First-principles data

compound	space group	case	functional	remark	result
4H-SiC	P6_3mc	complex formed by a native carbon interstitial and a vanadium dopant on a silicon site, 4H polytype, charge +2, spin 1/2, on the quasi-cubic site of Si, about Cs symmetry, nucleus: Si with 4 C at 1.87 to 1.90 Å, 4.09 Å from the atom with the most spin, mean of 2 alike	PBEsol on HSE06 geometries	-	local spin population from Voronoi analysis 0.014 electrons
monoclinic HfO2	P21/c	Ti on Hf's site next to interstitial F, charge -2, spin 1/2, about C1 symmetry, nucleus: Ti with 7 O at 1.97 to 2.39 Å, part of the defect and with the most spin	DD-PBE0 on HSE06 geometries	-	local spin population from Voronoi analysis 0.899 electrons
tetragonal rutile SnO2	-	platinum dopant on a tin site, charge +1, spin 1/2, about D2h symmetry, nucleus: Sn with 6 O at 2.05 to 2.16 Å, 3.73 Å from the atom with the most spin, mean of 4 alike	DD-PBE0 on HSE06 geometries	-	local spin population from Voronoi analysis -0.002 electrons
ZB GaAs	-	gold dopant on a gallium site, charge 0, spin 1, about C3v symmetry, nucleus: As with 3 Ga at 2.43 to 2.46 Å and 1 Au at 2.53 Å, 2.53 Å from the atom with the most spin, mean of 3 alike	DD-PBE0 on HSE06 geometries	the ground state is unsure; sensitive to the k-mesh	local spin population from Voronoi analysis 0.231 electrons
diamond cubic Si	-	antimony–gold complex (Sb_Si–Au_Si), charge +1, spin 1/2, about Cs symmetry, nucleus: Au with 3 Si at 2.41 to 2.42 Å and 1 Sb at 2.61 Å, part of the defect, 2.42 Å from the atom with the most spin	PBEsol on HSE06 geometries	the ground state is unsure	local spin population from Voronoi analysis 0.139 electrons
beta-Si3N4	P63/m	Hg on Si's site, charge -1, spin 1/2, about Cs symmetry, nucleus: Hg with 4 N at 2.07 to 2.16 Å, part of the defect, 2.16 Å from the atom with the most spin	HSE06	-	local spin population from Voronoi analysis 0.149 electrons; PAW-sphere s spin population of the atom -0.014 electrons; atomic p spin population ρ_p (PAW sphere) 0.029 electrons; d-orbital spin population in the atom's PAW sphere 0.129 electrons